Calculated properties

| Compound | Space group | System | Method | Remark | Total energy change on exchanging the positions of two nearby atoms [eV] |
|---|---|---|---|---|---|
| rhombohedral CdZnTe2 | R3m | Cd and Zn on each other's sites, charge: 0 | r2SCAN+rVV10 | - | -0.18 |
| orthorhombic ZrCoSi | Pnma | Co and Si on each other's sites, charge: 0 | DFT (r2SCAN) | - | 2.44 |
| monoclinic YSc3O6 | P21/m | Sc and Y on each other's sites, charge: 0 | DFT (r2SCAN) | - | 0.78 |
| ferroelectric Sn2P2S6 | - | P and S on each other's sites, charge: 0 | DFT (r2SCAN) | - | 3.42 |
| cubic Ti8CN7 | Fm-3m | C and N on each other's sites, charge: 0 | DFT (r2SCAN) | - | 0.02 |
| triclinic Sr6YMn(BO3)6 | P-1 | Sr and Y on each other's sites, charge: 0 | r2SCAN+U | - | 0.80 |
| beta-GaSe | - | Ga and Se on each other's sites, charge: 0 | r2SCAN+rVV10 | - | 3.99 |
| monoclinic Te3Cl2 | P21/c | Cl and Te on each other's sites, charge: 0 | r2SCAN+rVV10 | - | 1.48 |
| tetragonal PrSbTe | P4/nmm | Sb and Te on each other's sites, charge: 0 | r2SCAN+rVV10 | - | 1.41 |
| chalcopyrite ZnSnN2 | - | Sn and Zn on each other's sites, charge: 0 | DFT (r2SCAN) | - | 1.20 |
| triclinic NiVF6 | P-1 | Ni and V on each other's sites, charge: 0 | r2SCAN+U | - | 2.32 |
| tetragonal CsPb | I41/acd | Cs and Pb on each other's sites, charge: 0 | DFT (r2SCAN) | ends as another defect, in which an exchanged atom lies far from the site that it was given | 2.17 |
| triclinic Mg2B2O5 | - | B and Mg on each other's sites, charge: 0 | DFT (r2SCAN) | ends as another defect, in which an exchanged atom lies far from the site that it was given | 4.05 |
| rhombohedral Ag6Au | R-3m | Ag and Au on each other's sites, charge: 0 | DFT (r2SCAN) | - | 0.01 |
| cubic RhPSe | P213 | P and Se on each other's sites, charge: 0 | DFT (r2SCAN) | - | 0.34 |
| monoclinic InGa2Sb3 | Cc | Ga and In on each other's sites, charge: 0 | r2SCAN+rVV10 | - | 0.03 |
| orthorhombic Cr2NiB2 | Immm | Cr and Ni on each other's sites, charge: 0 | DFT (r2SCAN) | - | 2.40 |
| beta-Y2Si2O7 | C2/m | Si and Y on each other's sites, charge: 0 | DFT (r2SCAN) | - | 4.34 |
| cubic Hf3NbO | Pm-3m | Hf and Nb on each other's sites, charge: 0 | DFT (r2SCAN) | - | 0.59 |
| ThCr2Si2-type NdIr2Si2 | - | Ir and Si on each other's sites, charge: 0 | DFT (r2SCAN) | - | 3.37 |
| sodalite-type Ca4Al6O13 | - | Al and Ca on each other's sites, charge: 0 | DFT (r2SCAN) | - | 3.09 |
| orthorhombic SiS | Cmc21 | S and Si on each other's sites, charge: 0 | r2SCAN+rVV10 | - | 3.26 |
| trigonal GeAsTe3 | P-31m | As and Te on each other's sites, charge: 0 | r2SCAN+rVV10 | - | 0.53 |
| Y2MgGe2 | P4/mbm | Mg and Y on each other's sites, charge: 0 | DFT (r2SCAN) | - | 2.03 |